Computed values

## hydroxylated monoclinic HfO2(-111), with 2.3 terminal OH and 2.3 bridging OH per nm², reaction O-H* + BH3 → O-BH2* + H2 (first ligand exchange), 1.31 nm² cell
rev-vdW-DF2//r2SCAN+rVV10 results
remark: not checked against measurements
reactant adsorption energy (negative if bound): -1.88 eV

## 2×1-reconstructed Si(100) with each dimer atom terminated by one H, reaction Si-H* + Co(iPr-amd)2 → Si-Co(iPr-amd)* + HiPr-amd (ligand exchange on a hydrogen-ended surface; iPr-amd = N,N'-diisopropylacetamidinato), cell cross-section 1.18 nm² parallel to the surface
rev-vdW-DF2//r2SCAN+rVV10 results
remark: not checked against measurements; a structure isn't fully relaxed
adsorption energy before reaction (negative if bound): -0.80 eV
reaction energy ΔE, separated reactants → separated products: 0.38 eV
energy change from the separated reactants to the separated products, at the energetically preferred site found: -0.50 eV
E(adsorbed products) − E(separated reactants), before desorption: -1.01 eV